Calculated properties

| Compound | Symmetry | Case | Theory | Remark | Result |
|---|---|---|---|---|---|
| PbSn5Te6 | C2/m | - | DFT-HSE06 | doubtful: it includes the strain energy of another functional's geometry | energy of formation -0.3 eV per atom |
| ZrPd2Cu (100) | Pmmn | film thickness 9.1 Å | DFT-HSE06 | doubtful: it includes the strain energy of another functional's geometry | surface energy 1.6 J/m² |
| La2Ni3Ge (11-20) | P-6m2 | film thickness 6.1 Å | DFT-r2SCAN | - | work function 3.4 eV |
| Ti2WCu4Al | P21/m | - | DFT-PBEsol | - | volume 14 Å³ per atom |
| Ag2In2Sn (101) | P4/mbm | film thickness 7.6 Å | DFT-r2SCAN | doubtful | density of states within about 0.2 eV of the Fermi level 0.316 states/eV per atom |
| Zn4P2BrCl | I-4 | - | DFT-PBEsol | - | hole mass (harmonic mean over directions) 0.745 m_e; shear modulus (Hill average) 18.28 GPa; Young's modulus (Hill average) 48.77 GPa; highest zone-centre vibration of the computed cell 411.4 cm⁻¹; energy of mixing from Zn2PBr and Zn2PCl in the I-42d structure 2.815 meV/atom; Poisson's ratio (Hill average) 0.334 |
| Li6PO5Br | F-43m | neutral Li_i, 52-atom supercell, elemental reference states | DFT-r2SCAN | - | defect formation energy 3.6 eV |
| Y4FeGe8 | Pmm2 | neutral Ge_i, 26 atoms/cell | DFT-PBEsol | - | density of states within about 0.4 eV of the Fermi level 0.506 states/eV per atom; spin polarisation near the Fermi level -7.07 %; net spin moment of the cell 1.218 μB; largest spin moment on one atom 0.510 μB |
| 3R-silver indium oxide | - | Re_Ag, 1 out of 7 | BLYP | - | net spin moment of the cell 4.074 μB; largest spin moment on one atom 3.270 μB |
| Fr2WBr6 | Fm-3m | - | PET-MAD-S 1.6 (machine-learned potential) | - | volume 35 Å³ per atom |
| Ga3AlN4 | Pmm2 | neutral V_Ga (site 1 of 2), 32 atoms/cell | r2SCAN+rVV10 | - | net spin moment of the cell 3 μB; largest spin moment on one atom 0.585 μB |
| La7YHf6 | Amm2 | - | DFT-r2SCAN | - | density of states within about 0.4 eV of the Fermi level 1.245 states/eV per atom; energy of mixing from Y4Hf3 and La4Hf3 in the I4/mmm structure -1.162 meV/atom |
| L12 CrPt3 | Pm-3m | - | PET-OMat-S (machine-learned potential) | - | energy of formation -0.3 eV per atom |
| V5Ga2Si | Fmmm | neutral Vac_Si, 32 atoms/cell | DFT-HSE06 | - | density of states within about 0.4 eV of the Fermi level 0.444 states/eV per atom |
| VPd2Cu (110) | P4/mmm | film thickness 9.6 Å | DFT-HSE06 | - | work function 4.5 eV |
| Fe6Co | R-3 | (11-20) surface, 10.5 Å film | DFT (LDA) | - | net moment 2.3 μB per atom |
| Zr3Fe2Rh | - | thin film exposing the (110) face, ~9 Å thick ({110} of the parent cubic lattice) | DFT-HSE06 | - | calculated band gap 0.0 eV |
| In4AlP3Sb2 | I-4m2 | Te_Sb, 1 out of 6 | DFT-r2SCAN | - | substitution energy 0.5 eV |
| Sc3NiAu2 | P4/mmm | Pt_Au, 1 out of 8 | DFT-r2SCAN | - | lattice constant a 3.283 Å; lattice constant c 10.01 Å; mean distance from the doped site to its 14 nearest neighbours 3.066 Å; change in volume per atom -0.688 % |
| LaRh2PtB | P4/mmm | - | r2SCAN+SOC | - | density of states within about 0.4 eV of the Fermi level 0.227 states/eV per atom |
| In2GaAl3Sb6 | P2 | Sn substituting for In, 1 in 4 | DFT-r2SCAN | - | lattice constant a 6.319 Å; lattice constant b 6.335 Å; lattice constant c 9.932 Å; mean distance from the doped site to its 4 nearest neighbours 2.883 Å; change in volume per atom 0.890 % |
| lithium metatantalate | Cmcm | F_O (next to 2 Li and 1 Ta), 1 out of 18 | DFT-PBEsol | - | lattice constant a 6.546 Å; lattice constant b 7.604 Å; lattice constant c 5.626 Å; mean distance from the doped site to its 3 nearest neighbours 2.061 Å; change in volume per atom 0.195 % |
| TaNb2MoGe8 | Pm | Al_Ge (site 1 of 8), 1 out of 16 | DFT-r2SCAN | - | lattice constant a 6.480 Å; lattice constant b 3.459 Å; lattice constant c 8.919 Å; mean distance from the doped site to its 7 nearest neighbours 2.774 Å; change in volume per atom 0.173 % |
| Li | - | (0001) film, about 15 Å thick, with Mg for the outermost Li | DFT-HSE06 | - | density of states within about 0.2 eV of the Fermi level 0.434 states/eV per atom |
| Cs4AuCuAs2 | C2/m | neutral V_Au, 32 atoms/cell | DFT-PBEsol | - | calculated widest gap near the Fermi level 0.774 eV; calculated gap between filled and empty levels 0.000 eV |
| Pb3SSe2 (11-20) | P-3m1 | film thickness 8.5 Å | DFT-r2SCAN | - | electron affinity 3.3 eV |
| WSeTe | - | 2D sheet | DFT-r2SCAN | - | lattice constant a 3.375 Å; lattice constant b 6.243 Å; height between the outermost atoms 3.732 Å |
| Pt6Ga8Si | R-3 | neutral V_Pt, 30 atoms/cell | r2SCAN+SOC | - | density of states within about 0.4 eV of the Fermi level 0.243 states/eV per atom |
| Nb2W2S3Se5 | Pm | neutral V_W (next to 2 S and 4 Se), 24 atoms/cell | r2SCAN+D3(BJ) | - | mean outward shift of the defect site's first shell of neighbours 0.097 Å; largest shift of a host atom 0.520 Å |
| Pd3Bi2S2 | I2_13 | W_Bi, 1 out of 8 | DFT-r2SCAN | - | mean distance from the doped site to its 3 nearest neighbours 2.343 Å; change in volume per atom -2.462 % |
| V4Se3S | Pm | - | DFT-r2SCAN | doubtful: two programs disagree under PBEsol | extinction coefficient at 589 nm 2.589 |
| CdMg3S3Se | Amm2 | - | MS2 | - | hole mass (harmonic mean over directions) 0.537 m_e |